Calculated properties

Compound; Space group; lab value; Method; K_0 [GPa]
LiNbO3-type zinc metatitanate; R3c; -; r²SCAN+rVV10; 203
A15 trivanadium silicide; -; bulk modulus 177 GPa; PBEsol; 211
Y4TeSe3; P63/mmc; -; r2SCAN; 78
YCo2Si2; I4/mmm; -; r²SCAN+rVV10; 161